DFT results

| Formula | Case | Functional | Remark | Result |
|---|---|---|---|---|
| H_fcc/Ru(0001) at θ_H = 1 | surface Ru atom (bonded to 2 H and 9 Ru; level with the adsorbate-free surface's top heavy atom; one of 3 alike) beside reacted SiMe3(NEt2) (turned into C7H20NSi (with H from the slab, with no bond to the surface)), adsorbate coverage of 0.99 per nm² | r²SCAN ΔSCF on r²SCAN+rVV10 geometries | its lab check passed, but had no case like this; other products may be lower | Ru 3d5/2 core-level binding energy (CLBE, Fermi-level reference, aligned to one measured peak) 279.72 eV; ΔBE(Ru 3d5/2) vs. the substrate peak -0.28 eV; Ru 3d5/2 BE shift from the substrate line (initial-state part only) -0.22 eV; final-state (screening) contribution to the Ru 3d5/2 binding energy shift from the substrate line -0.06 eV |
| pristine RuAl (110) facet | surface Ru atom (bonded to 6 Al and 4 Ru, and to O of the adsorbate; 0.1 Å above the adsorbate-free surface's top heavy atom) beside intact adsorbed SOCl2, adsorbate coverage of 1.00 per nm² | PBEsol ΔSCF on r²SCAN+rVV10 geometries | its lab check passed, but had no case like this; partly dissociated, with a bond stretched by over 18%; its calibration, in a metal, may not carry over; at best metastable, as a reacted form is lower | Ru 3d5/2 core-level binding energy (CLBE, Fermi-level reference, aligned to one measured peak) 278.90 eV |